Computed values

Within r2SCAN, ordered Rb0.5Na0.5In2 (P6/mmm) is found to have a mean interband ε2 from 800 to 2500 nm of 14. Within r2SCAN, CaSc2In2 intermetallic (P4/mbm) is found to have a formation energy of -0.42 eV/atom.